Calculated properties

According to r²SCAN+rVV10 with HSE06 band edges, interstitial Ta in Cu3TaTe4 [P-43m] (in the growth that favours it most) has a formation energy for EF in the middle of the band gap of 2.62 eV. At the DFT (r2SCAN) level, the (10-11) surface of C40 TiSi2 [P6222] (ending in half a plane of Si over Si) shows an E_vac − EF of 4.64 eV. In experiments on TiSi2 (Fddd), the work function is 3.95 eV. At the r²SCAN with HSE06 band edges level, a tellurium vacancy in monoclinic Bi2(SO4)(TeO3)2 [C2/c, monoclinic] (in the growth that favours it most) (remark: further charges may be stable) shows an energy of formation for net charge +2 with the electron chemical potential at the VBM of 1.53 eV, an energy of formation for net charge +1 with the electron chemical potential at the VBM of 2.50 eV, an energy of formation for net charge 0 with the electron chemical potential at the VBM of 4.02 eV, an energy of formation for net charge -1 with the electron chemical potential at the VBM of 6.50 eV, an energy of formation for net charge -2 with the electron chemical potential at the VBM of 8.59 eV and an energy of formation for net charge -3 with the electron chemical potential at the VBM of 11.12 eV. According to r²SCAN+rVV10 with HSE06 band edges, a bismuth vacancy in orthorhombic Ba2MgBiSb [Cmc2_1, orthorhombic] (in the growth that favours it most) has an energy of formation for net charge +3 with the electron chemical potential at the VBM of 0.72 eV, an energy of formation for net charge +2 with the electron chemical potential at the VBM of 0.16 eV, an energy of formation for net charge +1 with the electron chemical potential at the VBM of 0.43 eV, an energy of formation for net charge 0 with the electron chemical potential at the VBM of 1.34 eV and an energy of formation for net charge -1 with the electron chemical potential at the VBM of 2.83 eV. At the r²SCAN+rVV10 with HSE06 band edges level, a silver vacancy in monoclinic Ag2CdSnSe3S [Cm, monoclinic] (in the growth that favours it most) shows an energy of formation for net charge +1 with the electron chemical potential at the VBM of 1.09 eV, an energy of formation for net charge 0 with the electron chemical potential at the VBM of 0.81 eV and an energy of formation for net charge -1 with the electron chemical potential at the VBM of 0.86 eV. According to hybrid DFT (HSE06), an aluminum vacancy adjacent to an arsenic vacancy in AlAs (remark: v_Al can rearrange into a lower defect) has a binding energy Eb (EF at midgap, positive if bound) of 2.42 eV, a binding energy Eb (EF at the CBM, positive if bound) of 0.85 eV and a binding energy Eb (neutral defects, positive if bound) of 3.05 eV. According to DFT (r2SCAN), a (011)-oriented surface of orthorhombic TiFe6Al6 [Immm, orthorhombic] (top layer 2 Al, then Fe) has an E_vac − EF of 4.36 eV. According to DFT (r2SCAN), Ag and Ge on each other's sites in PrAg2Ge2 [I4/mmm] (charge: 0) has a defect formation energy E_form of a closely spaced antisite pair of 1.30 eV.